First-principles data

* bare monoclinic-phase HfO2 (001) substrate, surface O atom (bonded to Hf, and to N of the adsorbate; 0.4 Å above the adsorbate-free surface's top heavy atom; one of 2 alike) beside reacted NF3 (split into N (on O) and 3 × F (on Hf)), 0.95 nm⁻² coverage: r²SCAN+rVV10 (remark: the surface is metastable, as it has a lower form; other products may be lower) bond distance R(O–Hf) 2.09 Å, length of the O-N bond to the adsorbed species 1.28 Å
* a-In-Ga-O (cation ratio In:Ga = 2:1), O atom (neighbours Ga at 1.86 Å (which has 4 O), In at 2.25 Å (5 O), In at 2.35 Å (6 O), In at 2.41 Å (6 O); 2.4 Å from the defect) at an O vacancy (charge 0; the missing O was bonded to 1 In and 2 Ga; nearest metals Ga at 1.7 Å, Ga at 2.0 Å, In at 2.4 Å, In at 2.9 Å and Ga at 3.7 Å): r²SCAN with half a core hole (remark: such values missed their lab check; a learned potential made the glass; it may ionize in a larger cell) shift in the O K-edge absorption threshold with respect to the same atom without the defect -0.44 eV, O K-edge XAS centroid shift vs. the same atom in the defect-free structure -0.37 eV
* the gas-phase reaction CH2CCHNH2 → CHCCHNH2 + H: PBE0-D3(BJ) (remark: not checked against measurements) ΔH_298K of reaction 347.0 kJ/mol, ΔS_reaction (T = 298 K, P = 1 bar) 122 J/(mol K)
* bulk CuCl2 [C2/m], etch reaction CuCl2(s) + HNMe2(g) → CuCl(NMe2)(g) + HCl(g): r²SCAN+rVV10 overall reaction energy, normalized per atom removed 2.01 eV
* tetragonal rutile SnO2, chromium-on-tin substitution, charge +2, spin 1, about C2v symmetry, nucleus: Sn with 6 O at 2.05 to 2.16 Å, 3.73 Å from the atom with the most spin, mean of 4 alike: r²SCAN on HSE06 geometries net unpaired spin inside the atomic Voronoi polyhedron 0.002 electrons
* gas-phase dissociative ionization e⁻ + Se(OH)(OtBu) → Se(OtBu) + OH⁺ + 2 e⁻: r²SCAN-D4//ωB97X-D3(BJ) (remark: not checked against measurements) thermochemical onset at 0 K 15.76 eV
* OCH3-terminated α-cristobalite SiO2(101) (4.9 OCH3/nm²), intact adsorbed HfCl4, 0.61 nm⁻² coverage: r²SCAN on r²SCAN+rVV10 geometries E_vac(with adsorbate) − E_vac(without adsorbate) 0.79 eV
* amorphous In2O3 (a-In2O3), O atom (bonded to 4 In; 3.91 Å from the defect) at an O vacancy holding two H (charge 0; as two H on metals; the missing O was bonded to 3 In; nearest metals In at 2.2 Å, In at 2.3 Å, In at 2.4 Å, In at 3.2 Å and In at 3.2 Å): LAK on r²SCAN geometries (remark: such values missed their lab check; a learned potential made the glass) ¹⁷O QCC (C_Q) -1.80 MHz
* Al [Fm-3m], solute Ru atoms: PBEsol on r²SCAN geometries (remark: the same calculation in r2SCAN missed its lab check on differences between solutes) equilibrium activation energy for diffusion by the vacancy mechanism, relative to its most stable site 2.68 eV
* BCl(CH2CH3)2 + Zn(C2H5)2 → B(CH2CH3)3 + Zn(C2H5)Cl (gas-phase ligand exchange): transition-state theory with Eckart tunneling on PBE0-D3(BJ)//ωB97X-D3(BJ) (remark: not checked against measurements; overstated, as the saddle lies below the reactants) log10(k∞/cm³ molecule⁻¹ s⁻¹) at 100 °C -17.0, log10(k∞/cm³ molecule⁻¹ s⁻¹) at 200 °C -16.9, log10(k∞/cm³ molecule⁻¹ s⁻¹) at 300 °C -16.7, log10(k∞/cm³ molecule⁻¹ s⁻¹) at 400 °C -16.6
* tetragonal PbTiO3 [P4mm], interstitial Ar: DD-RSH-CAM (remark: the guest may have taken a host atom's site; this charge state isn't settled) dNN(Ar–Ti) at q = +4 2.53 Å, dNN(Ar–Ti) at q = +3 2.54 Å, dNN(Ar–O) at q = +2 2.54 Å, dNN(Ar–O) at q = 0 2.49 Å
* interstitial O at the Σ3 (112)[1-10] symmetric tilt grain boundary in rock-salt TiN, A = 0.88 nm² per solute: GGA-PBEsol (remark: not checked against measurements) Rice-Wang strengthening energy per solute atom (positive = strengthening, negative = embrittling), solute in its most stable site on either fracture surface -2.00 eV